MnSrF6 [R-3m, #166] by r2SCAN + spin-orbit coupling -> MAE/V -0.085 MJ/m³, magnetic anisotropy ΔE -0.052 meV per magnetic atom, spin contribution to the magnetization 0.35 T
(H3O)(H2)Cl·2H2O [Cc, #9] by r2SCAN + spin-orbit coupling -> valence-band spin-splitting energy 24 meV, spin-splitting coefficient α_VB 0.15 eV Å, conduction-band spin splitting 0.00 meV
BiSr2H [P4/nmm, #129] by r2SCAN+rVV10 -> average partial charge on strontium by Bader partitioning 1.38 e, average partial charge on bismuth by Bader partitioning -1.97 e, average partial charge on hydrogen by Bader partitioning -0.79 e
Ga2AuCuLa [Imm2, #44] by r2SCAN -> average QTAIM atomic volume of La 22.2 Å3, average QTAIM atomic volume of Cu 15.9 Å3, average QTAIM atomic volume of Au 24.1 Å3, average QTAIM atomic volume of Ga 18.1 Å3
ScRu3C [Pm-3m] by r2SCAN -> Drude plasma frequency 4.42 eV, √⟨v_F²⟩ 4.81 ×10⁵ m/s, ρλ 13.1 ×10⁻¹⁶ Ω m²
Sn2Ga3RhY3 [P-62m, #189] by r2SCAN -> DOS at E_F 0.33 per eV per atom
NpNa2Cs3Cl9 [P-3m1, #164] by r2SCAN+U -> μ_0M_s 0.072 T
LaAuS2 [Pbcm] by r2SCAN -> average partial charge on lanthanum by Bader partitioning 1.92 e, average partial charge on gold by Bader partitioning 0.00 e, average partial charge on sulfur by Bader partitioning -0.96 e